formula; case; theory; remark; result
a-InGaZnO4 (cooling rate 270 K/ps); "In atom (bonded to 5 O; 2.20 Å from the defect) at an O vacancy holding one H (charge -1; as H on metal; the missing O was bonded to 1 In, 1 Ga and 2 Zn; nearest metals Ga at 1.9 Å, In at 2.2 Å, Zn at 2.2 Å, Zn at 2.7 Å and Zn at 3.6 Å)"; r²SCAN; "such values missed their lab check, which had only other elements; a learned potential made the glass; it may ionize in a larger cell; metals trap two of the electrons, and in HSE06 such forms are almost never as stable as charge +1"; "C_Q (e²qQ/h) of ¹¹⁵In -332 MHz; EFG tensor asymmetry 0.45"
Nb(NtBu)(NEt2)3 adsorbed on α-cristobalite SiO2(101) with 4.9 single silanols per nm²; 0.61 intact molecules per nm²; HSE06-D3//r2SCAN+rVV10; "the same calculation in r2SCAN+rVV10 missed its lab check; at best metastable, as a reacted form is lower in r2SCAN+rVV10"; binding energy to the surface (negative if bound) -1.24 eV